First-principles data

Q: What does r²SCAN with a full core hole give for an O atom (of a hydroxyl; neighbours Ga at 1.88 Å (which has 4 O), In at 2.23 Å (6 O); H at 0.992 Å; 0.99 Å from the defect) at interstitial H (charge +1; as a hydroxyl; nearest metals Ga at 2.5 Å, Ga at 2.5 Å, In at 2.8 Å, In at 2.8 Å and Ga at 3.2 Å) in amorphous InGaZnO₄ (remark: such values missed their lab check; a learned potential made the glass; includes a lasting rearrangement of the glass)?
A: The E_onset(with defect) − E_onset(without defect) for the same atom's O K-edge absorption is 1.91 eV and the shift of the intensity-weighted mean energy of the O K-edge absorption vs. the same atom with the defect absent is 1.19 eV.